Crystal & Symmetry & Method & Remark & Theoretical band gap [eV] \\
\hline
SiSe & Cmc2$_{1}$ & HSE06 with spin-orbit coupling & - & 1.01 \\
Ge$_{2}$As$_{2}$Te$_{5}$ & P$\bar{3}$m1 & rev-vdW-DF2 & - & 0.21 \\
BaK$_{2}$O$_{2}$ & P$\bar{3}$m1 & r²SCAN+rVV10 & - & 2.76 \\
RuZnLaSr$_{3}$O$_{8}$ & Amm2 & HSE06 hybrid DFT & - & 2.59 \\
MgLi$_{4}$N$_{2}$ & C2/m & r2SCAN meta-GGA & - & 1.76 \\
CoSmGe$_{2}$ & Cmcm & r2SCAN meta-GGA & 4f levels left out & 0.00 \\
In$_{7}$Sc$_{7}$PbGeF$_{48}$ & P1 & r²SCAN0 & - & 6.75 \\
HfMgLu$_{2}$As$_{4}$ & I4/mmm & r2SCAN meta-GGA & - & 0.00 \\
GaIn$_{12}$Ag$_{5}$Zr$_{30}$ & I422 & GGA-PBEsol & - & 0.00 \\
Ti$_{3}$PbO$_{7}$ & P2$_{1}$/m & HSE06 hybrid DFT & - & 3.41 \\
Cu2AlBS4 & I-4 & HSE06 hybrid DFT & - & 3.00 \\
Zn$_{3}$B$_{4}$O$_{9}$ & Cmm2 & HSE06 hybrid DFT & - & 5.64 \\
Zn$_{12}$Sr$_{5}$TlO$_{18}$ & Pm & HSEsol & - & 2.28 \\
KSCN & Pbcm & HSE06 hybrid DFT & - & 5.21 \\
Na3LuY2(P2S6)3 & P21 & r²SCAN+rVV10 & - & 2.75 \\
BeNaN & Cmce & r²SCANh & - & 2.39 \\